DFT results

| compound | theory | energy from the start [eV] |
|---|---|---|
| Si: silicon with 4 O added and 1 Si removed, structure 296c7c | DFT (r2SCAN) | -0.69 |
| HfO2: polar orthorhombic HfO2 with 1 Al, 1 La and 1 O added, and 2 Hf removed, in charge state −2, structure 74b6f4 | PBEsol | -0.31 |
| Ru: the Ru(0001) surface with 4 Cl added, structure 42539f | PBEsol | -3.22 |